optB88-vdW//r2SCAN+rVV10 gives the reaction O-H* + HfCp(NMe2)3 → O-Hf(C5H5)(NMe2)2* + HNMe2 (HfCp(NMe2)3 = (cyclopentadienyl)tris(dimethylamido)hafnium) at a full inhibitor layer of iodoethane (bound by EtI → C2H5* + I*; 1.7 per nm²) on amorphous HfO2 with 6.7×10¹⁴ OH/cm² (1.19 nm² cell) (remark: not checked against measurements; from a constrained structure, not a true saddle; one patch of a glass that a learned potential made) an apparent barrier (transition state vs. separated reactants) of -0.46 eV, an activation barrier from the adsorbed state of 0.81 eV and an inhibitor-induced shift in transition-state energy (inhibited minus uninhibited surface, each at its best site) of 1.27 eV. r2SCAN+rVV10 predicts that the reaction AlMe3 → AlMe2* + Me* (AlMe3 = trimethylaluminium) at a full inhibitor layer of aniline (bound by aniline + OH* → C6H6N* + H2O; 4.5 per nm²), less one molecule per cell, on amorphous Al2O3 with 7.2×10¹⁴ OH/cm² (1.11 nm² cell) (remark: not checked against measurements; one patch of a glass that a learned potential made; the slab has a lower form) has an apparent barrier (transition state vs. separated reactants) of -0.53 eV, an activation barrier from the adsorbed state of 0.48 eV, an inhibitor-induced shift in transition-state energy (inhibited minus uninhibited surface, each at its best site) of 0.76 eV and a ΔE, separated reactants → adsorbed products of -1.19 eV. rev-vdW-DF2//r2SCAN+rVV10 predicts that the reaction C4H10O3P* + H2 → BuPO3H2 + H* at a full inhibitor layer of butylphosphonic acid (bound by BuPO3H2 + OH* → PC4H10O3* + H2O; 5.6 per nm²) on model native oxide of Cu: Cu2O(100), bridging OH coverage 5.6 per nm² (1.43 nm² cell) (remark: r2SCAN+rVV10 missed its lab check on layers' densities and losses; a higher saddle may lie on the way; a lower path may exist) has an apparent barrier (transition state vs. separated reactants) of 1.50 eV and a largest step barrier relative to a minimum on the path of 0.62 eV. RPBE//r2SCAN+rVV10 gives the reaction O-AlMe2* + H2O + H2O → O-AlMe(OH)* + CH4 + H2O (co-reactant's ligand exchange; following O-H* + AlMe3 → O-AlMe2* + CH4; the grafted Al is bonded to one O and one OH of the surface) on α-cristobalite SiO2(101) with 4.9 single silanols per nm² (1.63 nm² cell) (remark: r2SCAN+rVV10 missed its lab check on barriers) an apparent activation energy (TS relative to the separated reactants) of -0.22 eV, a backward barrier from the adsorbed products of 1.31 eV and an overall energy barrier including desorption (largest rise from any state to a later one) of 0.35 eV.